Simulation summary

At the HSE06 level, a neutral S vacancy (next to 1 Ga, 1 Mg and 2 Y) in MgYGaS4 in Imma (28-atom cell, from the pure elements) (remark: doubtful: it includes the strain energy of another functional's geometry) shows an E_f of 3.2 eV.
At the HSE06 level, the (100) surface of InAlS2 in C2 (5.0 Å film) shows a theoretical direct band gap of 3.669 eV.
According to HSE06, neutral B in an interstitial position in Z-phase NbCrN (24-atom simulation cell) has a density of states N(E) averaged over approximately E_F ± 0.4 eV of 0.265 states/eV per atom.
According to HSE06+D3(BJ), an ultrathin sheet of ZrBrCl in #160 (2 ML) has a theoretical direct band gap of 1.777 eV and a hole conductivity effective mass (directional harmonic mean) of 0.406 m0.
According to PBEsol, a neutral Cl interstitial in CsCaMnCl6 in C2 (27-atom cell, from the pure elements) has an E_f of -0.7 eV.
At the vdW-DF3-opt2 level, MgCo4Ge6 (001) in #121 (slab thickness = 12.9 Å) shows a workfunction of 5.1 eV.
At the PET-MAD-S 1.6 (machine-learned potential) level, Pt8Pd in #139 shows a formation energy from the elements of 0.0 eV/atom.
According to HSE06, YSc4N5 (100) in #87 (slab thickness = 7.2 Å) has a theoretical bandgap energy of 1.7 eV.
At the PBEsol level, a neutral Ca antisite on the Sc site (site 1 of 2) in CaSc4Se5 in #12 (30-atom simulation cell, with respect to the elemental phases) shows an E_f of -0.5 eV.
According to SCAN+rVV10, ordered Mg0.5Zn0.25Cd0.25Te in #82 has a theoretical bandgap energy of 2.0 eV.
According to PBEsol, a neutral Se vacancy (next to 2 Cu and 2 Pd) in PdCu2Se4 in Imma (28-atom cell) has a density of states N(E) averaged over approximately E_F ± 0.4 eV of 0.600 states/eV per atom.
According to vdW-DF2, a neutral missing Y atom in La3YGa4 in #123 (32-atom simulation cell) has a density of states N(E) averaged over approximately E_F ± 0.4 eV of 0.789 states/eV per atom.